r2SCAN meta-GGA predicts that Cd₂Nb₂O₇ (Ima2, no. 46) (remark: without LO-TO splitting) has a maximum zone-center phonon frequency (no LO-TO splitting) of 895 cm^-1.
r2SCAN meta-GGA predicts that CaLa₂ZrO₆ (R3, no. 146) (remark: without LO-TO splitting) has a maximum zone-center phonon frequency (no LO-TO splitting) of 651 cm^-1.
r2SCAN meta-GGA gives KAg₂PS₄ (I4̄2m, no. 121) (remark: without LO-TO splitting) a maximum zone-center phonon frequency (no LO-TO splitting) of 522 cm^-1.
r2SCAN+U predicts that MgNi₂O₃ (P3̄m1, no. 164) (remark: without LO-TO splitting) has a maximum zone-center phonon frequency (no LO-TO splitting) of 592 cm^-1.